At the r2SCAN level, Ag2GeTeO6 (space group R3, no. 146) shows a heat of formation of -1.03 eV atom⁻¹.
According to r2SCAN, ScCa5O6 (space group C2/m, no. 12) has a D_calc of 3.59 g/cc, an energy above the convex hull of competing phases of 47 meV atom⁻¹, an atomization energy per atom of 5.80 eV atom⁻¹ and a total DOS at the Fermi energy of 0.18 per eV per atom.
According to phonons alone in r2SCAN, at 300 K, Zr8O3N2 (space group C2/m, no. 12) has a r2SCAN electron mean free path at room temperature of 3.8 nm.
According to HSE06, Al4CdAs4Se (space group R3m, no. 160) has a theoretical E_gap of 2.22 eV.
According to r2SCAN, SrC4O4 (space group I4/mcm, no. 140) has a D_calc of 2.97 g/cc, an energy above the convex hull of competing phases of 332 meV atom⁻¹ and an atomization energy per atom of 6.11 eV atom⁻¹.
At the r2SCAN level, In12Au7Ba2 (space group P-6, no. 174) shows a net magnetic moment μ of 0.00 Bohr magnetons per atom.
At the r2SCAN level, Ta2Hf3B6 (space group Cmmm, no. 65) shows a net magnetic moment μ of 0.00 Bohr magnetons per atom.
According to r2SCAN+rVV10, the (11-20) surface of CdGaSbS (space group R3m) has an E_surf of 0.56 J/m².
According to r2SCAN's bands fitted to HSE06's (with spin-orbit coupling), CdIn2Se4 (space group I-42m) has an energy gap Eg of the band structure used, at the HSE06+SOC level of 1.55 eV.
At the HSE06 level, AgSrO2 (space group C2/m, no. 12) shows an ε(0) of 13.9.
At the r2SCAN level, CuPtO2 (space group Pmmm) shows a mean atomic volume of 11.9 Å³/atom.
At the HSE06 level, Bi2BaO4 (space group C2/m, no. 12) shows a theoretical Eg (direct) of 3.73 eV.
According to r2SCAN, the (20-1) AlGa3Ca3 surface (space group C2/m, no. 12) has an E_surf of 0.62 J/m².
At the r2SCAN+U level, La5Mo2O12 (space group C2) shows a mean atomic volume of 15.5 Å³/atom.
According to Meep, on r2SCAN, La2O (space group P4/mmm) has a wire-grid extinction ratio (ER) at λ = 365 nm of 13.3 dB and an optical transmission through the wire-grid polarizer (WGP) at 365 nm of 57 %.
According to HSE06 with spin-orbit coupling where it matters, over all directions, SnBeSb2 (space group I-42d, no. 122) has a conduction-band effective mass of 0.29 mₑ.
At the r2SCAN+rVV10 level, Rb2Bi4Se7 (space group P21/m) shows a bulk modulus K of 32 GPa.
At the r2SCAN level, the (100) surface of Ta4GeB (space group P4/mcc) shows an E_surf of 2.67 J/m².
At the r2SCAN level, scheelite-type ReTlO4 shows a theoretical E_gap of 3.37 eV.
According to the bands' velocities (r2SCAN, with PBEsol's spin-orbit correction), SnInTe2 (space group R-3m, no. 166) has an unscreened free-carrier plasma energy (r2SCAN meta-GGA, any SOC correction included) of 4.60 eV.
At the r2SCAN+rVV10 level, ordered CdTe0.8S0.2 (space group R3m, no. 160) shows a heat of formation of -0.54 eV atom⁻¹.
According to r2SCAN+rVV10, La4Bi2O (space group I4/mmm) has a theoretical E_gap of 0.00 eV.
According to r2SCAN+rVV10, Sn4SbTe3 (space group I4/mmm, no. 139) has a net magnetic moment μ of 0.00 Bohr magnetons per atom.
According to r2SCAN+rVV10, Y3SiTe2 (space group Immm, no. 71) has a mean atomic volume of 27.8 Å³/atom.